First-principles data

We ran r²SCAN+rVV10 with HSE06 band edges on the YB12 (100)/cubic ZnS (100) contact, fit 2 (remark: this method failed a lab check: a barrier's change between two metals on one substrate) and found that its Schottky barrier height for electrons is 1.52 eV and its Schottky barrier height for holes is 1.88 eV. When the Cu (111)/InF3 (0001) contact is calculated with r²SCAN+rVV10 with HSE06 band edges (remark: this method failed a lab check: a barrier's change between two metals on one substrate), the Schottky barrier height for electrons is 1.32 eV and the Schottky barrier height for holes is 5.12 eV. When monolayer MoSSe (Se side down) on Ni(111) is calculated with r²SCAN+rVV10 with HSE06 band edges (remark: this method failed a lab check: a barrier's change between two contacts, against spectra), the Schottky barrier height for electrons is 0.926 eV and the Schottky barrier height for holes is 1.02 eV. When the hexagonal NbN (10-10)/TbPO4 (100) contact is calculated with r²SCAN+rVV10 with HSE06 band edges (remark: this method failed a lab check: a barrier's change between two metals on one substrate; 4f levels left out), the Schottky barrier height for electrons is 4.38 eV and the Schottky barrier height for holes is 3.52 eV. We ran r²SCAN+rVV10 with HSE06 band edges on the BaMoO3 (100)/LaOBr (001) contact (remark: this method failed a lab check: a barrier's change between two metals on one substrate) and found that its Schottky barrier height for electrons is 0.416 eV and its Schottky barrier height for holes is 4.61 eV. When a Ho contact on InAs (001) is calculated with r²SCAN with HSE06 band edges (remark: this method failed a lab check: a barrier's change between two contacts on one III–V crystal; this method failed a lab check: a barrier's change between two nitrides or other such compounds on Si or Ge; 4f levels left out), the Schottky barrier height for electrons is -0.416 eV and the Schottky barrier height for holes is 0.665 eV. We ran r²SCAN+rVV10 with HSE06 band edges on the Al (110)/La4O4Se3 (100) contact (remark: this method failed a lab check: a barrier's change between two metals on one substrate) and found that its Schottky barrier height for electrons is 1.31 eV and its Schottky barrier height for holes is 0.923 eV. We ran r²SCAN+rVV10 with HSE06 band edges on the Ru2Si (001)/Cu2SiSe3 (010) contact (remark: this method failed a lab check: a barrier's change between two metals on one substrate) and found that its Schottky barrier height for electrons is 0.696 eV and its Schottky barrier height for holes is 0.717 eV. We ran r²SCAN with HSE06 band edges on a VSi2 contact on Ge (001) and found that its Schottky barrier height for electrons is 0.566 eV and its Schottky barrier height for holes is 0.0865 eV. We ran r²SCAN+rVV10 with HSE06 band edges on I4/mmm TiAl3(112) on Fm-3m K2Se(110) (remark: this method failed a lab check: a barrier's change between two metals on one substrate) and found that its Schottky barrier height for electrons is 0.288 eV and its Schottky barrier height for holes is 2.67 eV. We ran r²SCAN+rVV10 with HSE06 band edges on the YGe3 (010)/Te2SO7 (010) contact (remark: this method failed a lab check: a barrier's change between two metals on one substrate) and found that its Schottky barrier height for electrons is 4.10 eV and its Schottky barrier height for holes is 0.727 eV. We ran r²SCAN+rVV10 with HSE06 band edges on R-3m PdCoO2(0001) on I41/a CaWO4(112), fit 3 (remark: this method failed a lab check: a barrier's change between two metals on one substrate) and found that its Schottky barrier height for electrons is 0.980 eV and its Schottky barrier height for holes is 4.60 eV. We ran r²SCAN+rVV10 with HSE06 band edges on the TbMg (111)/La2Pd2O5 (110) contact (remark: this method failed a lab check: a barrier's change between two metals on one substrate; 4f levels left out) and found that its Schottky barrier height for electrons is 0.656 eV and its Schottky barrier height for holes is 2.20 eV. When the TaS2 (0001)/tetragonal ZrO2 (100) contact is calculated with r²SCAN+rVV10 with HSE06 band edges (remark: this method failed a lab check: a barrier's change between two metals on one substrate), the Schottky barrier height for electrons is 4.35 eV and the Schottky barrier height for holes is 1.35 eV. We ran r²SCAN+rVV10 with HSE06 band edges on the Ta2Si (211)/Cu2ZnSiS4 (110) contact (remark: this method failed a lab check: a barrier's change between two metals on one substrate) and found that its Schottky barrier height for electrons is 1.59 eV and its Schottky barrier height for holes is 1.11 eV. We ran r²SCAN+rVV10 with HSE06 band edges on BaO-terminated BaZrO3 (001) (cubic perovskite type) with a Cr (110) overlayer and found that its Schottky barrier height for electrons is 1.10 eV. When the Ag (100)/Sr2TiO4 (001) contact, fit 2 is calculated with r²SCAN+rVV10 with HSE06 band edges (remark: this method failed a lab check: a barrier's change between two metals on one substrate), the Schottky barrier height for electrons is 0.909 eV and the Schottky barrier height for holes is 2.63 eV. We ran r²SCAN+rVV10 with HSE06 band edges on the SrPd2 (110)/HfSiO4 (101) contact (remark: this method failed a lab check: a barrier's change between two metals on one substrate) and found that its Schottky barrier height for electrons is 2.65 eV and its Schottky barrier height for holes is 4.64 eV. When a Ru contact on In2AsP (110) is calculated with r²SCAN with HSE06 band edges (remark: this method failed a lab check: a barrier's change between two contacts on one III–V crystal; this method failed a lab check: a barrier's change between two nitrides or other such compounds on Si or Ge), the Schottky barrier height for electrons is -0.242 eV and the Schottky barrier height for holes is 0.993 eV. We ran r²SCAN+rVV10 with HSE06 band edges on P63/mmc Ti(10-10) on Pnma Sn2S3(001) (remark: this method failed a lab check: a barrier's change between two metals on one substrate) and found that its Schottky barrier height for electrons is 0.185 eV and its Schottky barrier height for holes is 1.04 eV. When the Na (110)/Si2N2O (110) contact is calculated with r²SCAN+rVV10 with HSE06 band edges (remark: this method failed a lab check: a barrier's change between two metals on one substrate), the Schottky barrier height for electrons is 3.73 eV and the Schottky barrier height for holes is 2.92 eV. We ran r²SCAN+rVV10 with HSE06 band edges on P63/mmc Ti2AlC(0001) on Pm-3m SrZrO3(110) (remark: this method failed a lab check: a barrier's change between two metals on one substrate) and found that its Schottky barrier height for electrons is 0.197 eV and its Schottky barrier height for holes is 4.65 eV. When the V (110)/ferroelectric orthorhombic ZrO2 (210) contact, fit 2 is calculated with r²SCAN+rVV10 with HSE06 band edges (remark: this method failed a lab check: a barrier's change between two metals on one substrate), the Schottky barrier height for electrons is 1.07 eV and the Schottky barrier height for holes is 4.43 eV. We ran r²SCAN+rVV10 with HSE06 band edges on the Ag (111)/RbPrSe2 (0001) contact (remark: this method failed a lab check: a barrier's change between two metals on one substrate; 4f levels left out) and found that its Schottky barrier height for electrons is 2.43 eV and its Schottky barrier height for holes is 0.0872 eV.